amorphous InGaZnO4, O atom (neighbours Ga at 1.83 Å (which has 4 O), Zn at 1.93 Å (3 O), Zn at 2.01 Å (4 O); 3.04 Å from the defect) at interstitial H (charge -1; as H on metal; nearest metals Zn at 1.7 Å, Zn at 1.7 Å, Ga at 2.8 Å, Zn at 3.4 Å and Ga at 3.5 Å) by r2SCAN ΔSCF (remark: not checked against measurements; a learned potential made the glass; usually not the lowest form at this charge; includes a lasting rearrangement of the glass; without the cell's charged background, about 0.2 eV higher per unit of positive charge) -> core-level O 1s binding-energy shift (relative to its element's mean in the defect-free film) -0.30 eV
(101) surface of α-cristobalite SiO2 with a single-silanol density of 4.9 nm⁻², O atom (in a molecule with no bond to the surface; bonded to C; accepting 2 H bonds from O) of intact adsorbed EtCOOH, coverage 0.61 per nm² by HSE06 ΔSCF on r2SCAN+rVV10 geometries (remark: not checked against measurements) -> core-level O 1s binding-energy shift (relative to O bonded to C in gaseous EtCOOH) -0.09 eV
SiO2/Si(001) stack, O atom (bonded to 1 Si at 1.64 Å and 1 As at 1.80 Å with an angle of 134°; bonded to the added As; 1.9 Å into the amorphous SiO2 from the interface) at a Si dangling bond (backed by three O) with As in place of the Si (charge 0; 3.0 Å into the amorphous SiO2 from the interface) in a stack by r2SCAN ΔSCF on HSE06 geometries (remark: atoms' shifts narrowly missed their lab check; one small model of the interface) -> core-level O 1s binding-energy shift (relative to the mean line inside the amorphous SiO2 without the defect) -1.15 eV
amorphous HfO2 between TiN(001) electrodes, O atom (bonded to 2 Hf at 2.00 Å and 1 Ti at 2.04 Å; 2.9 Å from the defect's centre; 2.0 Å into the amorphous HfO2 from the electrode's outer plane) at O on N's site (in the electrode's outer plane) in a stack by PBEsol ΔSCF on r2SCAN geometries (remark: atoms' shifts narrowly missed their lab check; one small model of the interface; the stack has a lower, rebuilt form) -> core-level O 1s binding-energy shift (relative to the same atom without the defect) 0.08 eV, initial-state part of the O 1s shift (relative to the same atom without the defect) 0.07 eV, final-state (screening) part of the O 1s shift (relative to the same atom without the defect) 0.01 eV
amorphous indium zinc oxide with an atomic In:Zn ratio of 1:1, hydroxyl's O at interstitial H (charge +1) by r2SCAN ΔSCF (remark: a learned potential made the glass; without the cell's charged background, about 0.2 eV higher per unit of positive charge; some sites aren't minima in HSE06; most sites include a lasting rearrangement of the glass) -> core-level O 1s binding-energy shift (relative to its element's mean in the defect-free film, mean over the 3 sites where it's bonded to 3 Zn) 1.33 eV
amorphous multicomponent oxide with In, Ga and Zn cations in a mole ratio of 2:1:3, O atom (neighbours Zn at 1.96 Å (which has 4 O), In at 2.17 Å (6 O), In at 2.20 Å (6 O), In at 2.22 Å (6 O)), defect-free, quenched sample 1 by LAK ΔSCF on r2SCAN geometries (remark: not checked against measurements; a learned potential made the glass) -> core-level O 1s binding-energy shift (relative to its element's mean in the defect-free film) 0.19 eV
amorphous multicomponent oxide with In, Ga and Zn cations in a mole ratio of 5:1:3, O atom (of a hydroxyl; neighbours Ga at 1.84 Å (which has 4 O), Zn at 2.14 Å (5 O), In at 2.28 Å (4 O); H at 1.026 Å; 1.03 Å from the defect) at interstitial H (charge -1; as a hydroxyl; nearest metals Ga at 2.4 Å, Ga at 2.6 Å, Zn at 2.6 Å, In at 2.7 Å and In at 2.8 Å) by r2SCAN ΔSCF (remark: a learned potential made the glass; it may ionize in a larger cell; metals trap two of the electrons, and in HSE06 such forms are almost never as stable as charge +1; includes a lasting rearrangement of the glass; without the cell's charged background, about 0.2 eV higher per unit of positive charge) -> core-level O 1s binding-energy shift (relative to its element's mean in the defect-free film) 1.82 eV
amorphous multicomponent oxide with In, Ga and Zn cations in a mole ratio of 1:2:1, O atom (of a hydroxyl; neighbours Ga at 2.07 Å (which has 5 O), In at 2.23 Å (6 O), In at 2.25 Å (5 O); H at 0.978 Å; 0.98 Å from the defect) at interstitial H (charge +1; as a hydroxyl; nearest metals Ga at 2.5 Å, In at 2.7 Å, Zn at 2.7 Å, In at 2.9 Å and Ga at 2.9 Å) by HSE06 ΔSCF on r2SCAN geometries (remark: a learned potential made the glass; without the cell's charged background, about 0.2 eV higher per unit of positive charge) -> core-level O 1s binding-energy shift (relative to its element's mean in the defect-free film) 1.28 eV
Mo(110), with half a layer of O in threefold hollows (2×1), O atom (bonded to H and C; donating an H bond to O) of intact adsorbed acetylacetone (enol), coverage 0.89 per nm² by r2SCAN ΔSCF on r2SCAN+rVV10 geometries (remark: not checked against measurements; at best metastable, as a reacted form is lower) -> core-level O 1s binding-energy shift (relative to O bonded to H and C in gaseous Hacac, after adding the adsorbate-free surface's work function) -0.77 eV, initial-state part of the O 1s shift (relative to O bonded to H and C in gaseous Hacac, after adding the adsorbate-free surface's work function) 1.67 eV, final-state (screening) part of the O 1s shift (relative to O bonded to H and C in gaseous Hacac, after adding the adsorbate-free surface's work function) -2.44 eV
baddeleyite-type HfO2, La-for-Hf substitution (La_Hf), charge -1, atom: O with 2 Hf at 1.97 to 2.07 Å and 1 La at 2.26 Å, 2.3 Å from the defect by PBEsol ΔSCF on r2SCAN geometries (remark: such values missed their lab check) -> core-level O 1s binding-energy shift (relative to the same site in the perfect crystal) -0.58 eV, core-level O 1s binding-energy shift (relative to the mean over O's sites in the perfect crystal) -0.82 eV
rutile SnO2 (P4_2/mnm), O vacancy next to a Ga-for-Sn substitution (V_O–Ga_Sn), charge +1, atom: O with 1 Ga at 1.98 Å and 2 Sn at 2.06 to 2.07 Å, 2.0 Å from the defect by HSE06 ΔSCF on r2SCAN geometries (remark: such values missed their lab check) -> core-level O 1s binding-energy shift (relative to the perfect crystal) 0.03 eV
α-Al2O3 (0001) (hydroxylated, bridging OH: 15.3 nm⁻²), O atom (in C10H14IrO4; bonded to C and Ir; O-C 1.29 Å, O-Ir 2.05 Å) of the adsorbed product of the step O-H* + Ir(acac)3 → O-Ir(acac)2* + Hacac, coverage 0.73 per nm² by r2SCAN ΔSCF on r2SCAN+rVV10 geometries (remark: not checked against measurements; the product may have lower forms) -> core-level O 1s binding-energy shift (relative to O bonded to C and Ir in gaseous Ir(acac)3) -1.13 eV, initial-state part of the O 1s shift (relative to O bonded to C and Ir in gaseous Ir(acac)3) -0.47 eV, final-state (screening) part of the O 1s shift (relative to O bonded to C and Ir in gaseous Ir(acac)3) -0.66 eV
Hf1 O4 Zr1 (Pc), H interstitial next to a Zr vacancy (H_i–V_Zr), polar orthorhombic phase, Hf and Zr in alternate (001) planes, charge -3, atom: O with 1 H at 0.97 Å, 1 Hf at 2.14 Å and 1 Zr at 2.17 Å, 1.0 Å from the defect by r2SCAN ΔSCF (remark: such values missed their lab check) -> core-level O 1s binding-energy shift (relative to the same site in the perfect crystal) 0.99 eV, core-level O 1s binding-energy shift (relative to the mean over O's sites in the perfect crystal) 0.77 eV, initial-state part of the O 1s shift (relative to the same site in the perfect crystal) 0.17 eV, final-state (screening) part of the O 1s shift (relative to the same site in the perfect crystal) 0.82 eV
O(2×2)/Ru(0001) surface with hcp-site O at 1/4 ML coverage, O atom (bonded to 2 O) of intact adsorbed O3, coverage 0.99 per nm² by RPBE ΔSCF on r2SCAN+rVV10 geometries (remark: not checked against measurements; at best metastable, as a reacted form is lower) -> core-level O 1s binding-energy shift (relative to O bonded to 2 O in gaseous O3, after adding the adsorbate-free surface's work function) -9.77 eV
clean (110) surface of NiAl, O atom (bonded to N, and to Al of the surface) of intact adsorbed N2O, coverage 1.08 per nm² by RPBE ΔSCF on r2SCAN+rVV10 geometries (remark: not checked against measurements; at best metastable, as a reacted form is lower) -> core-level O 1s binding-energy shift (relative to O bonded to N in gaseous N2O, after adding the adsorbate-free surface's work function) -6.46 eV
bilayer of a-HfO2 on top of a-SiO2, O atom (bonded to 3 Hf at 2.07 to 2.31 Å and 1 Ti at 2.67 Å; bonded to the added Ti; 1.6 Å into the amorphous HfO2 from the interface) at Ti on Hf's site (charge -4; spin moment 2 μB; at the interface) in a stack by r2SCAN ΔSCF on HSE06 geometries (remark: atoms' shifts narrowly missed their lab check; one small model of the interface; the mean of any spin-split line; includes a wider rearrangement of the stack; atoms move off their sites) -> core-level O 1s binding-energy shift (relative to the same atom without the defect) -2.33 eV
amorphous indium gallium oxide with an atomic In:Ga ratio of 3:1, O atom (neighbours Ga at 1.80 Å (which has 4 O), In at 2.16 Å (6 O), In at 2.18 Å (5 O); 2.98 Å from the defect) at an O vacancy (charge +2; the missing O was bonded to 2 In and 1 Ga; nearest metals In at 2.5 Å, In at 2.6 Å, Ga at 2.9 Å, Ga at 3.1 Å and In at 3.5 Å) by r2SCAN ΔSCF (remark: not checked against measurements; a learned potential made the glass; without the cell's charged background, about 0.2 eV higher per unit of positive charge) -> core-level O 1s binding-energy shift (relative to its element's mean in the defect-free film) -0.10 eV
clean Si(100)-p(2×2) with buckled dimers, O atom (bonded to 2 H, and to Si of the surface) of intact adsorbed H2O, coverage 0.85 per nm² by PBEsol ΔSCF on r2SCAN+rVV10 geometries (remark: not checked against measurements) -> core-level O 1s binding-energy shift (relative to O bonded to 2 H in gaseous H2O) -0.11 eV
bilayer of a-Al2O3 on top of a-In3GaZn2O8, O atom (bonded to 1 Zn at 1.98 Å and 3 In at 2.08 to 2.16 Å; 6.6 Å into the amorphous In3GaZn2O8 from the interface) in a stack by HSE06 ΔSCF (remark: atoms' shifts narrowly missed their lab check; one small model of the interface) -> core-level O 1s binding-energy shift (relative to the mean line inside the amorphous In3GaZn2O8) 0.02 eV
clean (110) surface of RuAl, O atom (in O3Ru; bonded to Ru) of reacted RuO4 (split into O2Ru (on Al and Ru) and 2 × O (on Al and Ru)), coverage 1.00 per nm² by r2SCAN ΔSCF on r2SCAN+rVV10 geometries (remark: not checked against measurements; other products may be lower) -> core-level O 1s binding-energy shift (relative to O bonded to Ru in gaseous RuO4, after adding the adsorbate-free surface's work function) -5.37 eV, initial-state part of the O 1s shift (relative to O bonded to Ru in gaseous RuO4, after adding the adsorbate-free surface's work function) -1.79 eV, final-state (screening) part of the O 1s shift (relative to O bonded to Ru in gaseous RuO4, after adding the adsorbate-free surface's work function) -3.58 eV
bixbyite In2O3 (Ia-3), Ag-for-In substitution (Ag_In), charge 0, on the In site with 6 O at 2.13 to 2.23 Å, atom: O with 3 In at 2.06 to 2.13 Å and 1 Ag at 2.53 Å, 2.5 Å from the defect by HSE06 ΔSCF on r2SCAN geometries (remark: such values missed their lab check) -> core-level O 1s binding-energy shift (relative to the perfect crystal) -0.62 eV
amorphous multicomponent oxide with In, Ga and Zn cations in a mole ratio of 1:3:6, O atom (neighbours Zn at 1.91 Å (which has 3 O), Ga at 1.93 Å (4 O), Zn at 1.99 Å (4 O), Zn at 2.17 Å (4 O); 2.67 Å from the defect) at an O vacancy (charge 0; the missing O was bonded to 1 Ga and 3 Zn; nearest metals Zn at 1.5 Å, Ga at 1.5 Å, Zn at 2.0 Å, Zn at 2.3 Å and Zn at 3.4 Å) by LAK ΔSCF on r2SCAN geometries (remark: not checked against measurements; a learned potential made the glass) -> core-level O 1s binding-energy shift (relative to its element's mean in the defect-free film) 0.08 eV
SiO2/Si0.75Ge0.25(001) stack with the Si0.75Ge0.25 coherently strained to silicon, O atom (bonded to 2 Si at 1.62 to 1.64 Å with an angle of 132°; 3.1 Å from the defect's centre; 2.9 Å into the amorphous SiO2 from the interface) at an O vacancy (charge 0; 0.2 Å into the Si0.75Ge0.25 from the interface) in a stack by r2SCAN ΔSCF on HSE06 geometries (remark: atoms' shifts narrowly missed their lab check; one small model of the interface; the alloy is an ordered stand-in) -> core-level O 1s binding-energy shift (relative to the same atom without the defect) 0.04 eV
SiO2/4H-SiC (polar faces, model 4), O atom (bonded to 2 Si at 1.64 Å with an angle of 131°; 3.1 Å from the defect's centre; 0.9 Å into the amorphous SiO2 from the interface at the Si face (0001) of 4H-SiC) at a regular C-C bond with added H (charge 0; spin moment 1 μB; 1.0 Å into the 4H-SiC from the interface at the Si face (0001) of 4H-SiC) in a stack by PBEsol ΔSCF on HSE06 geometries (remark: atoms' shifts narrowly missed their lab check; one small model of the interface; the mean of any spin-split line; the passivant doesn't stay bonded at the defect; the named bond stays whole, and another breaks) -> core-level O 1s binding-energy shift (relative to the same atom without the defect) 0.04 eV
amorphous multicomponent oxide with In, Ga and Zn cations in a mole ratio of 2:1:1, O atom (neighbours Zn at 1.91 Å (which has 4 O), Zn at 1.98 Å (4 O), In at 2.20 Å (5 O), In at 2.39 Å (6 O); 2.67 Å from the defect) at an O vacancy (charge +2; the missing O was bonded to 3 In and 1 Zn; nearest metals In at 2.2 Å, In at 2.6 Å, Zn at 2.7 Å, In at 2.7 Å and In at 3.3 Å) by HSE06 ΔSCF on r2SCAN geometries (remark: not checked against measurements; a learned potential made the glass; includes a lasting rearrangement of the glass; without the cell's charged background, about 0.2 eV higher per unit of positive charge) -> core-level O 1s binding-energy shift (relative to its element's mean in the defect-free film) 0.31 eV